Calculated properties

With r2SCAN-L, we obtain for the (101) Al3Ni2Pd surface (P4/mmm) (13.8-Å-thick slab) a calculated energy band gap of 0.00 eV. Calculations on a (100) film of CaAuGa (about 8 Å thick (on the ordered crystal's own axes)) with HSE06 yield a calculated energy band gap of 0.00 eV. Calculations on a (10-10)-cut slab of IrLa2 (~11 Å thick) with LDA (VWN) yield a calculated energy band gap of 0.00 eV. Calculations on AlGa2Mn3 (Cmmm) with HSE06 yield a calculated energy band gap of 0.00 eV. With HISS, we obtain for the (10-10) TiWC2 surface (P31m) (14.8-Å-thick slab) a calculated energy band gap of 0.00 eV. With HSE06, we obtain for AlAuTa2 (I4/mmm) a calculated energy band gap of 0.00 eV. With AM05, we obtain for the (11-20) surface of NiAgF2 (R-3m) (7.3 Å film) a calculated energy band gap of 0.00 eV. With PBEsol, we obtain for a (100)-cut slab of ZrBaN2 (t ≈ 10 Å, outermost Ba atoms replaced with Pb) a calculated energy band gap of 1.25 eV. With PBEsol, we obtain for the (11-20) AlB2-type gadolinium diboride surface (6.5-Å-thick slab) a calculated energy band gap of 0.00 eV. With BLYP, we obtain for the (100) surface of Sc3Pd2 (P4/mbm) (10.9 Å film) a calculated energy band gap of 0.00 eV. With HSE06, we obtain for a (001)-oriented surface of manganese disilicide (MnSi2) (I4/mmm) (11.0-Å-thick slab) a calculated energy band gap of 0.00 eV. With PBEsol+D3(BJ), we obtain for the (001) InNa5O4 surface (Pmmn) (10.9-Å-thick slab) a calculated energy band gap of 1.31 eV.